Calculated properties

## YNi$_4$Cu$_8$ [C2/m, No. 12], neutral H$_{i}$ center, 26-atom cell, from the pure elements
r2SCAN+rVV10 results
formation energy: 0.08 eV

## Ta$_2$Rh$_3$ [Fdd2, No. 43], neutral V$_{Rh}$ center (site 1 of 2), 30-atom cell, Rh-rich
r2SCAN results
formation energy: 2.35 eV